Task: estimate the r²SCAN+D3(BJ) result for the As(S) defect (next to 2 Mo and 1 W) in W2TiMoS8 in Pmm2, No. 25 (1/32 substitution).
Answer: substitution energy 2.10 eV